Computed values

Q: What does r²SCAN+rVV10 give for TiO(NO₃)₂ [P2₁/c]?
A: The average volume per atom is 13.1 Å^3/atom.

Task: estimate the r²SCAN+rVV10 result for Ag₂BiGeO₅ [P-1].
Answer: average volume per atom 15.0 Å^3/atom

Task: estimate the r²SCAN result for CoGaB [Pmma].
Answer: formation enthalpy -0.13 eV atom⁻¹

Measurements on LiGaO2 (orthorhombic, Pna21) find a band gap of 5.6 eV.
Task: estimate the r²SCAN+U result for LiGaO₂ [Cmc2₁] (spin-restricted).
Answer: theoretical band gap 4.75 eV

Q: What does r²SCAN give for RaAu₂S₂ [I4₁/amd]?
A: The formation enthalpy is -1.06 eV atom⁻¹.

Q: What does r²SCAN give for Li6Tc3N6HF2 [P63/mcm]?
A: The shear modulus is 101 GPa and the Young's modulus E is 247 GPa.

Task: estimate the r²SCAN+rVV10 result for ZnAu₃GaSe₄ [P1].
Answer: average volume per atom 24.1 Å^3/atom

Q: What does r²SCAN give for Li3FeN2 [Ibam]?
A: The formation enthalpy is -0.41 eV atom⁻¹.